Q: What does r2SCAN+rVV10//rev-vdW-DF2 give for the ScSi(010) surface reaction cyclo[C(CH2)CHCHCHCH](ad) → cyclo[C(CH2)CCHCHCH](ad) + H(ad) (Sc/Si-terminated, axis convention c < a < b) (remark: not checked against measurements)?
A: The ΔE of reaction with adsorbates at infinite separation is 0.55 eV.

Task: estimate the r2SCAN+rVV10//PBE0-D3(BJ) result for the gas-phase reaction cyclo[CH2CH2CH2CH2CHCH] → cyclo[CCHCH2CH2CH2CH] + H2 (remark: not checked against measurements).
Answer: molar reaction enthalpy at 298 K 289.7 kJ mol⁻¹

Q: What does r²SCAN give for L21 ScCu2In (remark: not checked against measurements)?
A: The SF, summed over both spins is 22.6 Å⁻², the Fermi velocity averaged over the Fermi surface is 6.83 ×10⁵ m/s and the g(EF), electronic density of states per atom at the Fermi level is 0.375 states/(eV atom).

Q: What does LAK on r2SCAN geometries give for an In atom (bonded to 5 O; 3.49 Å from the defect) at an O vacancy (charge 0; the missing O was bonded to 1 In and 2 Ga; nearest metals Ga at 1.6 Å, Ga at 1.9 Å, In at 2.0 Å, Ga at 3.2 Å and In at 3.2 Å) in amorphous In-Ga mixed oxide with a molar In-to-Ga ratio of 3:1 (remark: such values missed their lab check, which had only other elements; a learned potential made the glass)?
A: The C_Q (e²qQ/h) of ¹¹⁵In is 241 MHz.

Task: estimate the r2SCAN+rVV10 result for a lone Ru adatom on a coherently strained 2 ML Ru overlayer on Cu(111) (remark: not checked against measurements; the adatom is partly embedded, or the surface buckles under it; probably depends on the cell's size; functionals disagree on its spin; the slab's magnetism may be an artefact; the added element's arrangement is assumed).
Answer: lowest hopping diffusion barrier 0.421 eV

Task: estimate the harmonic transition-state theory on r2SCAN+rVV10//rev-vdW-DF2 result for the reaction Rh(C2H4)2(Cp)* → Rh(cyclo[CCHCHCHCH])(C2H4)2* + H* on Rh(111) precovered with 5.7 NH per nm² (1.57 nm² cell) (remark: the same calculation in rev-vdW-DF2 missed its lab check on clean surfaces' barriers; the slab's lower magnetic state isn't used; may be too fast, as any rise to the separated fragments isn't counted).
Answer: log10(k1/s⁻¹), forward step, T = 200 °C 7.1, log10(k1/s⁻¹), forward step, T = 300 °C 8.1 and log10(k1/s⁻¹), forward step, T = 400 °C 8.9

Task: estimate the ωB97M-V//ωB97X-D3(BJ) result for the gas-phase dissociative electron attachment e⁻ + CCl4 → CCl3 + Cl⁻ (remark: not checked against measurements).
Answer: thermochemical onset at 0 K -0.66 eV

Q: What does scalar-relativistic CCSD(T) give for a two-atom system of uncharged P and Cl in free space (spin-polarized (unrestricted), lowest state found) (remark: unlike r2SCAN's)?
A: The net number of unpaired electrons at 0.4 Å is 2, the net number of unpaired electrons at 0.45 Å is 2, the net number of unpaired electrons at 0.5 Å is 2, the net number of unpaired electrons at 0.6 Å is 2 and the net number of unpaired electrons at 0.7 Å is 2.

Task: estimate the CCSD(T)//ωB97X-D3(BJ) result for the gas-phase dissociative electron attachment e⁻ + SnH2(iPr) → SnH(iPr)⁻ + H (remark: not checked against measurements).
Answer: thermochemical onset at 0 K 0.94 eV

Q: What does r2SCAN-D4//PBE0-D3(BJ) give for the gas-phase reaction Co(allyl)(CO)3 → Co(CO)3 + allyl (remark: not checked against measurements)?
A: The ΔH_diss(298 K) of the bond is 236.2 kJ mol⁻¹.

Q: What does HSE06 give for O vacancy decorated with 2 H atoms near the amorphous Al2O3/amorphous InGa3Zn2O8 interface (distance from interface 1 into the amorphous Al2O3: 1.2 Å) (remark: one site in one model; a nearby site is lower; a lower state of another sort isn't counted; includes a wider rearrangement of the stack; a lower structure may be missing; the passivant doesn't stay bonded at the defect; its depth differs with its charge; not checked against measurements)?
A: The E_bind (>0 if bound) with respect to 2 separate H_i at 4.1 Å inside a-Al2O3, EF at the a-InGa3Zn2O8 valence-band maximum is -0.18 eV and the energy gained by binding 2 separate interstitial H atoms from 4.1 Å into a-Al2O3 (positive if bound), EF at the middle of the a-InGa3Zn2O8 band gap is -0.18 eV.

Task: estimate the LDA result for antipolar HfO2, orthorhombic, SG 61 (Pbca) (coherent with the (101) plane of the polar phase at +1% biaxial strain, in its own most stable orientation) (remark: not checked against measurements).
Answer: min(apc, bpc, cpc) 4.971 Å, intermediate axis length of the pseudocubic unit cell 5.027 Å and largest of the three pseudocubic cell lengths 5.197 Å

Task: estimate the HSE06 result for O vacancy with added H near the amorphous Al2O3/amorphous In3GaZn2O8 interface (distance from interface 2 into the amorphous In3GaZn2O8: 0.6 Å) (remark: one site in one model; a lower structure may be missing; the passivant doesn't stay bonded at the defect; not checked against measurements).
Answer: reaction energy of passivation with H2 as the atomic reservoir, EF at midgap of amorphous In3GaZn2O8 (negative if exothermic) -1.37 eV

Q: What does r2SCAN+rVV10 give for a single Mo adatom on W(110) with In in a quarter of its top layer (remark: the added element's arrangement is assumed)?
A: The place-exchange energy with a surface atom is -1.211 eV.

Q: What does HSE06 give for beryllium substituting for carbon in 4H-silicon carbide (No. 186) (C k-site, spin moment 2 μB at q = +2, 3 μB at q = +1, not the ground-state structure at q = +2 but a metastable one) (remark: it has rearranged away from the named sites; one charge is never the lowest (negative U); one vibration describes it poorly; such barriers missed their lab check, and real ones can be far lower)?
A: The electron capture barrier Eb (classical, CCD, initial charge state q = +2) is 2.20 eV, the Marcus barrier for conduction-band electron capture by the +2 charge state is 0.28 eV, the classical barrier to hole trapping by the defect in charge state +1, from configuration-coordinate curves is 0.07 eV and the Marcus barrier for hole capture in charge state +1 is 0.01 eV.

Task: estimate the PBEsol result for germanium atoms randomly occupying silicon lattice sites in molybdenum disilicide (No. 139) (c = 12.2/100 per lattice site, or 18% relative to Si sites only).
Answer: volumetric mass density 6.88 g/cc and relative volume difference from the pristine crystal with the same number of sites (uncertain by 0.5 percentage points or more) 2.2 %

Task: estimate the RPBE on r2SCAN geometries result for palladium impurity atoms dissolved in copper dialuminide (No. 140) (Δμi ≤ 0 and vacancy E_f ≥ 0 as the only bounds on the rich limits, no limits from other compounds) (remark: the same calculation in r2SCAN missed its lab check).
Answer: equilibrium activation energy for diffusion by the Al vacancy mechanism, relative to its most stable site (Cu-rich limit) 1.95 eV and equilibrium activation energy for diffusion by the Al vacancy mechanism, relative to its most stable site (Al-rich limit) 2.86 eV

Task: estimate the r²SCAN result for ZrO2, tetragonal, S.G. P42/nmc, cation sites 6.25% La and 6.25% Nb (epitaxial constraint: polar phase (001), biaxial strain -2%, orientation of lowest energy for this phase, 1 SQS, Zr28La2Nb2O64) (remark: not checked against measurements).
Answer: min(apc, bpc, cpc) 5.006 Å, intermediate axis length of the pseudocubic unit cell 5.206 Å and largest of the three pseudocubic cell lengths 5.268 Å

Task: estimate the scalar-relativistic r2SCAN result for a two-atom system of uncharged Ti and Tc in free space (Ti → Tc (at rest), vs. E_lab, classical scattering on the repulsive part of V(r), lowest state found) (remark: not checked against measurements).
Answer: −(1/N)(dE/dx)_n at E = 149 eV 233 eV Å², −(1/N)(dE/dx)_n at E = 447 eV 461 eV Å², −(1/N)(dE/dx)_n at E = 1489 eV 875 eV Å² and −(1/N)(dE/dx)_n at E = 4467 eV 1330 eV Å²

Task: estimate the rev-vdW-DF2 result for the reaction WOCl4* + SiCl3* → WOCl3* + SiCl4* on Si-terminated tetragonal WSi2(112) (remark: a lower path, on which other bonds change too, may exist; the barrier may be far too high, as the path may not begin at the reactant's lowest pose; further bonds break past the saddle).
Answer: tungsten-chlorine distance in the activated complex (bond being broken) 2.65 Å, transition-state Cl–Si distance for the bond being formed 2.45 Å, magnitude of the imaginary frequency at the transition state in the rigid-slab approximation 74 cm^-1, Bader charge on the adsorbate in the transition state (net) -1.31 e and zero-point vibrational energy correction to the forward reaction barrier -0.03 eV

Q: What does r²SCAN give for an O atom (bonded to 1 Ga and 3 Zn; 3.46 Å from the defect) at interstitial H (charge -1; as a hydroxyl; nearest metals Zn at 2.5 Å, In at 2.5 Å, In at 2.7 Å, Zn at 2.7 Å and Zn at 2.8 Å) in melt-quenched amorphous InGaZnO4 (quench rate 270 K/ps) (remark: such values missed their lab check; a learned potential made the glass; the structure isn't a minimum in HSE06; it may ionize in a larger cell; metals trap two of the electrons, and in HSE06 such forms are almost never as stable as charge +1; includes a lasting rearrangement of the glass)?
A: The oxygen-17 quadrupolar coupling C_Q is -2.88 MHz and the asymmetry parameter η of the electric field gradient tensor is 0.40.

Q: What does HSE06 give for B on Si's site next to a vacancy of Si in zinc-blende SiGe (F-43m) (an ordered alloy, charge 0, spin 1/2, about Cs symmetry, nucleus: Si with 4 Ge at 2.41 Å, 6.1 Å from the atom with the most spin) (remark: the isotropic part lacks core polarization)?
A: The ²⁹Si A-tensor principal component of least magnitude is -7.95 MHz, the middle principal silicon-29 HFC value by magnitude is -8.48 MHz and the silicon-29 hyperfine interaction along the principal axis of strongest coupling is -13.6 MHz.

Task: estimate the r2SCAN-D4/SMD//B3LYP-D4 result for the aqueous cleavage of the Ge-O bond of Ge(OH)3-OSiH3 (a cluster model of SiGe's oxide) by HF2⁻ with NH4⁺ (reactants plus 3 explicit H2O, preformed etchant complex conc. 1 M, associative mechanism) (remark: this method missed its lab check; the vibrations don't confirm a saddle).
Answer: free energy of the third transition state (Ge-O bond breaking) with respect to the isolated reactants at 25 °C 19.8 kJ mol⁻¹

Task: estimate the LDA result for rutile TiO2 ((001) film at -3% biaxial strain, space group P42/mnm, the ideal rutile cell's axes a ≤ b, single domain at 0 K and fixed strain) (remark: the same calculation in r2SCAN+rVV10 missed its lab check; undoped rutile TiO2 comes out much too soft).
Answer: out-of-plane dielectric constant between fields of ±1 MV/cm 190, induced out-of-plane polarisation at a field of 1 MV/cm 16.70 μC/cm2 and energy-storage density W at 1 MV/cm normal to the film 8.09 J/cm³